Formula  Symmetry  Method  Remark  Formation energy [eV/atom]
tetragonal GaSiTa4  I422  BEEF-vdW  -  -0.38
tetragonal Al2NbTi  P4/mmm  HSE06 hybrid DFT  doubtful: it includes the strain energy of another functional's geometry  -0.45
rhombohedral Ge2Pb2STe3  R3m  SevenNet-0 (machine-learned potential)  -  -0.26
trigonal dihafnium nitride  P-3m1  r2SCAN+SOC  -  -1.36
triclinic ordered PtI1.25Br0.75  P1  r2SCAN meta-GGA  -  -0.39
Re2Se3Te  P-6m2  rMS-RPBEl  doubtful: it includes the strain energy of another functional's geometry  0.10
rhombohedral ordered Cd0.8Zn0.2S  R3m  r2SCAN+D4  doubtful: it includes the strain energy of another functional's geometry  -0.87
orthorhombic AsSZn  Pmn21  DFT-LDA  -  -0.24